AuZr₆Te₂ (P-62m) was studied in r²SCAN, where its total DOS at the Fermi energy calculated with SOC equals 0.47 per eV per atom.
Within r²SCAN, SmAuSn (P63mc) is found to have a total DOS at the Fermi energy calculated with SOC of 0.14 per eV per atom.
Ca4Au3Sn (R-3m) was studied in r²SCAN, where its total DOS at the Fermi energy calculated with SOC equals 0.36 per eV per atom.
Pt₂MgBaSi₂ (P-3m1) was studied in r²SCAN, where its total DOS at the Fermi energy calculated with SOC equals 0.43 per eV per atom.
Within r²SCAN, ZnPt₆Rh₂ (P4₂/mnm) is found to have a total DOS at the Fermi energy calculated with SOC of 1.01 per eV per atom and a cohesive energy Ec including the spin-orbit interaction of 4.91 eV per atom.
Au6Ga2Al (P-62m) was studied in r²SCAN, where its total DOS at the Fermi energy calculated with SOC equals 0.29 per eV per atom.
HgY₅Se₄ (I4/m) was studied in r2SCAN+rVV10, where its total DOS at the Fermi energy calculated with SOC equals 0.30 per eV per atom.
Within r²SCAN, Pd₂₀Sb₇ (R-3) is found to have a total DOS at the Fermi energy calculated with SOC of 0.35 per eV per atom.